Crystal  Space group  Method  Result
LiBi2SbO6  P21/c  HSE06 hybrid DFT  formation energy -1.37 eV atom⁻¹
Y3Ni2CuAl3  P-62m  r2SCAN meta-GGA  magnetic moment per atom 0.00 μB per atom
K4Cr3F12  P4/mmm  r2SCAN+U  maximum local magnetic moment 3.15 Bohr magnetons; net magnetization 0.17 T; energy gain of the FM state over the most stable alternative spin configuration -7 meV per magnetic atom
SrSc2Pt3  P6/mmm  r2SCAN meta-GGA  crystallographic density Dx 10.07 g cm⁻³; decomposition energy ΔEd (compound minus competing phases) 169 meV/atom; cohesive energy per atom 5.49 eV atom⁻¹; total DOS at the Fermi energy 0.57 per eV per atom
CsTl4F5  I4  HSE06 hybrid DFT  calculated lowest direct bandgap 4.07 eV
RbTaS3  P63/mmc  HSEsol  magnetic moment per atom 0.00 μB per atom
U2Ta6N7  Fm-3m  r2SCAN meta-GGA  atomic volume 12.1 Å³/atom
MoReB(001) surface  Fmmm  r2SCAN meta-GGA  E_surf 3.17 J/m²
SrAu2S2  I41/amd  HSE06 hybrid DFT  calculated lowest direct bandgap 2.42 eV
antiperovskite Fe3ZnC  -  GGA-PBE  magnetic moment per atom 0.82 μB per atom
Li2Y3CuGe3  R3m  r2SCAN meta-GGA  magnetic moment per atom 0.00 μB per atom
Li4AlSbO6  C2  HSE06 hybrid DFT  calculated lowest direct bandgap 6.20 eV